Computed values

According to PBEsol, a single Ta adatom on Cu(111) under 3% of biaxial tension (remark: the same calculation in r2SCAN+rVV10 missed its lab check on metal adatoms) has an adsorption energy from the free atom (negative if bound) of -4.623 eV.
According to PBEsol, an isolated W adatom on 2 ML of pseudomorphic Pd on Ru(0001) (remark: the same calculation in r2SCAN+rVV10 missed its lab check on metal adatoms; the added element's arrangement is assumed) has an adsorption energy from the free atom (negative if bound) of -5.613 eV.
At the PBEsol level, the W monomer on a monolayer of Cu strained pseudomorphically to Ir(111) (remark: the same calculation in r2SCAN+rVV10 missed its lab check on metal adatoms; the adatom is metastable, as it's lower once it enters or rearranges the surface; it's partly embedded in the top layer; the added element's arrangement is assumed) shows an adsorption energy from the free atom (negative if bound) of -6.083 eV.
At the RPBE level, a single Ta adatom on Al(111) under 1.5% of biaxial tension (remark: the same calculation in r2SCAN+rVV10 missed its lab check on metal adatoms; the adatom is metastable, as it's lower once it enters or rearranges the surface) shows an adsorption energy from the free atom (negative if bound) of -4.153 eV.
At the r²SCAN+rVV10 level, Ta_1 on W(211) (remark: this method missed its lab check on metal adatoms; the program warned about an electronic state; the slab's magnetism may be an artefact) shows an adsorption energy from the free atom (negative if bound) of -8.058 eV.